Computed values

DFT-r2SCAN gives Mg5In2Ga(100) surface (I4/mmm) (thickness t = 6.7 Å) a mean NN distance of 2.987 angstrom, a z_max − z_min of the slab's atomic positions of 5.121 angstrom and a shortest interatomic distance of 2.830 angstrom. r2SCAN+D3(BJ)+SOC predicts that As_Sb in InGa3P3Sb (Pmm2) (1 of 4 replaced) (remark: doubtful: it includes the strain energy of another functional's geometry) has a substitutional energy of -0.71 eV.